First-principles data

GaAl4BN6 (Cm) by PBE => mean electron effective mass 0.35 electron masses
Ge5 Si1 (#10) by SevenNet-l3i5 (machine-learned potential) (remark: without LO-TO splitting) => highest zone-center phonon frequency 336 cm⁻¹
ordered BaZr0.5Ti0.5O3 (#123), -0.8% uniaxial strain along [110] by SevenNet-l3i5 (machine-learned potential) => volume 14.3 Å³ per atom
Ca1 Ce1 O7 Zr2 (#74), +1.5% biaxial strain in the (100) plane by MACE-MPA-0 (machine-learned potential) => energy relative to the unstrained cell 5.053 meV/atom, mean in-plane stress, positive in tension 3.820 GPa
Au1 Cr4 In1 Se8 (#216) by revPBE => net magnetic moment 0.86 μB per atom
La1 Pt3 Zn2 (#65), +1.6% uniaxial strain along [010], other dimensions held by PBE (remark: doubtful: the k-mesh, or the interpolation on it, may be too coarse) => density of states within about 0.2 eV of the Fermi level 0.525 states/eV per atom
Fe7 Nb4 Ti2 (#166) by PBE => lattice constant a 4.827 Å, lattice constant c 26.79 Å
GdRu2Al10 (Cmcm) by PBE+U => net magnetic moment 0.00 μB per atom